First-principles data

Laves phase KBi2 by G0W0 from r2SCAN → G0W0 band narrowing at the Fermi level (r2SCAN starting point) 1 %, occupied bandwidth from G₀W₀ on top of r²SCAN 5.36 eV, G_0W_0(r²SCAN) QP spectral weight Z at the Fermi energy 0.732
Ag1 Al1 Cd2 Se4 in I-42m, No. 121 by full matrix elements in PBEsol, on HSE06's bands → hole mobility μ_h (full matrix elements) 32 cm2/V·s
P2 Te1 Y3 in P-3m1, No. 164 by DFT-r2SCAN → net spin moment 0.00 μB per atom
ordered Cd0.8Zn0.2Te in R3m, No. 160 by r2SCAN+rVV10 → computed energy band gap 1.14 eV [experimental value: Cd0.8Zn0.2Te (alloy, F-43m): optical gap = 1.57 eV (300 K, transmission cut-on energy, optical transmission)]
B2 CaTl (110) by r2SCAN+rVV10 → surface formation energy 0.78 J m⁻²
ordered Zr0.25Ti0.75N in Pm-3m, No. 221 by G0W0 from r2SCAN → excited-electron lifetime at 2 eV from one-shot GW 2.4 fs, electron λ_inel (2 eV, G₀W₀) 0.55 nm, electron λ_inel (5 eV, G₀W₀) 0.3 nm, G0W0 hole lifetime at 2 eV 4.0 fs, inelastic scattering length of holes at 2 eV in the G0W0 approximation 3.0 nm
LiCrGeO4 in P4122 by DFT-r2SCAN → bulk modulus B 149 GPa
olivine Lu2ZnS4 by DFT-r2SCAN → r2SCAN-BTE phonon thermal conductivity at 300 K, maximised over all directions 5.19 W/m-K
Fe3 Pb1 in Pmmn, No. 59 by DFT-r2SCAN → ratio of the second-largest to the largest principal plasma energy 0.87, planar-surface α_s 38 %, daylight transmittance at a film thickness of 200 nm 0.00 %, LSPR quality factor −ε′/ε″ (λ = 555 nm) 0.12, R at 555 nm 57 %, ΔR between polarizations at 555 nm 2 points
Rh1 V7 in Im-3m, No. 229 by DFT-r2SCAN → net spin moment 0.00 μB per atom
Ge3 La6 N2 in I4/mmm, No. 139 by DFT-r2SCAN → Λ at κ_cum/κ_L = 0.5 (r2SCAN phonon BTE, 300 K) 4.4 nm, Γ_4ph/Γ_total of heat-carrying phonons at 300 K (r2SCAN, BTE) 15.4 %
Dy2GaSn in P21/m by r2SCAN+rVV10 → elastic shear modulus 50 GPa, Young's modulus of elasticity 123 GPa
Sc2NS in R-3m by DFT-r2SCAN → elastic shear modulus 105 GPa, Young's modulus of elasticity 255 GPa
Zr2Rh3Pd3 in Pmmm by DFT-r2SCAN → D_calc 10.80 g/cm^3, ΔE vs. competing phases 42 meV per atom, atomization energy per atom 5.76 eV/atom, electronic density of states at the Fermi level N(E_F) 0.77 per eV per atom
Ni3 Sn4 in C2/m, No. 12 by Eliashberg theory (on r2SCAN's linear response, with PBEsol's spin-orbit correction) → Sommerfeld coefficient γ (r2SCAN, SOC-corrected where applicable) 7.90 mJ/(mol K²), anisotropic Eliashberg T_c (r2SCAN, with any spin-orbit correction) 0.0 K, electron-phonon coupling parameter λ_el-ph 0.27, superconducting critical temperature T_c from the isotropic Eliashberg equations 0.0 K, λ_ep⟨(ħω)²⟩ in r²SCAN, including any correction for spin–orbit coupling 72 meV², logarithmic average phonon frequency ω_log in r2SCAN, including any spin-orbit correction 14.3 meV
Co1 Ti1 Zr1 in Imma, No. 74 by DFT-r2SCAN → ΔE_f -0.21 eV/atom
As1 Ga3 O7 (11-23) in R3m, No. 160 by r2SCAN+rVV10 (remark: may be polar) → surface formation energy 1.56 J m⁻²
Na2CuO2 in Cmc21 by r2SCAN+DMFT at 600 K with no U on the anions (remark: as a metal, which may be false) → visible light transmittance of a 10 nm film (DMFT) 59.3 %, DMFT reflectance at 633 nm 27 %, paramagnetic gap from the DMFT optics calculation 0.0 eV
K1 Se8 Ti4 in R-3m, No. 166 by r2SCAN+rVV10 → net spin moment 0.04 μB per atom
Dy1 O4 Ta1 in P-1, No. 2 by DFT-HSE06 (remark: 4f levels left out) → computed energy band gap 5.34 eV
TaMo3 in Fm-3m by DFT-r2SCAN → volume per atom 16.1 Å^3/atom
Ti3W in P21/m, (10-1) surface by DFT-r2SCAN → surface formation energy 1.89 J m⁻²
Si2 Te3 in P-31m, No. 162 by Eliashberg theory (on r2SCAN's linear response, with PBEsol's spin-orbit correction) → Sommerfeld coefficient γ (r2SCAN, SOC-corrected where applicable) 12.17 mJ/(mol K²), anisotropic Eliashberg T_c (r2SCAN, with any spin-orbit correction) 4.3 K, r2SCAN e-ph coupling parameter λ (incl. SOC correction, if any) 0.77, r2SCAN superconducting transition temperature from isotropic Eliashberg theory including any spin-orbit correction 3.9 K, intrinsic London penetration depth from r²SCAN, with any correction for spin-orbit coupling 117 nm, ξ_0 (clean limit, r2SCAN + any SOC correction) 60 nm
Cu4 Y1 Zn8 in I4/mmm, No. 139 by DFT-r2SCAN → ΔE_f -0.23 eV/atom